Calculated properties

## Ta-vacancy diffusion along the (11-21) twin boundary in WC-type TaN
RPBE results
remark: not checked against measurements
E_seg relative to the same defect in bulk TaN (negative = bound): -0.94 eV